compound  symmetry  functional  remark  formation enthalpy [eV/atom]
Sr2ZrTiS6  P-3m1  SevenNet-0 (machine-learned potential)  -  -1.60
Y2Pd2SiTe  R3m  DFT-LDA  doubtful: it includes the strain energy of another functional's geometry  -1.02
ordered WReS<sub>3.5</sub>Se<sub>0.5</sub>  Pm, #6  LAK  doubtful: it includes the strain energy of another functional's geometry  -0.56
HfGe<sub>2</sub>SiO<sub>8</sub>  C2, #5  MACE-MPA-0 (machine-learned potential)  -  -2.48
TaNb<sub>2</sub>WO<sub>8</sub>  Cmm2, #35  GGA-PBEsol  -  -2.46
Sr<sub>2</sub>In<sub>3</sub>As<sub>3</sub>  P4mm, #99  GGA-PBEsol  -  -0.48
AuInCl4  R-3m  DFT-LDA  doubtful: it includes the strain energy of another functional's geometry  -0.69
Ag<sub>2</sub>Bi  R-3m, #166  GGA-PBEsol  -  0.16
CuSnO<sub>2</sub>  P4mm, #99  MACE-MPA-0 (machine-learned potential)  doubtful: it includes the strain energy of another functional's geometry  -0.95
PtCuAl<sub>2</sub>  P2/m, #10  MACE-MPA-0 (machine-learned potential)  -  -0.49
Nb<sub>3</sub>AsP<sub>2</sub>  Cc, #9  PET-OMat-S (machine-learned potential)  -  -0.87
LaAlSi  I41md  rev-vdW-DF2  -  -0.70
Pt2Cu  I4/mmm  GGA-PBEsol  doubtful: it includes the strain energy of another functional's geometry  -0.07
VNbC<sub>2</sub>  P4/mmm, #123  PET-MAD-S 1.6 (machine-learned potential)  -  -0.57
FeCo2Ni4  R-3m  PET-OMat-S (machine-learned potential)  -  0.00
Sr<sub>2</sub>Ni<sub>3</sub>F<sub>10</sub>  C2/m, #12  PBE+U  -  -3.06
Ta<sub>3</sub>As<sub>5</sub>  Pmmm, #47  PET-OMat-S (machine-learned potential)  -  -0.05
Na<sub>2</sub>NI  P-6m2, #187  GGA-PBEsol  -  -0.62
ordered PbZr<sub>0.5</sub>Ti<sub>0.5</sub>O<sub>3</sub>  P4mm, #99  SCAN  doubtful: it includes the strain energy of another functional's geometry  -2.70
HfTi<sub>6</sub>C<sub>7</sub>  R-3m, #166  PET-OMat-S (machine-learned potential)  -  -0.86
Na6Cl5I  Cmmm  GGA-PBEsol  -  -1.73
Mg<sub>2</sub>Cd<sub>4</sub>ZnSe<sub>7</sub>  R3m, #160  PET-MAD-S 1.6 (machine-learned potential)  -  -0.97
Cu<sub>2</sub>SbBr  P3m1, #156  DFT-LDA  -  0.03
ordered Ta<sub>0.5</sub>Nb<sub>0.5</sub>N  Amm2, #38  MACE-MPA-0 (machine-learned potential)  -  -1.09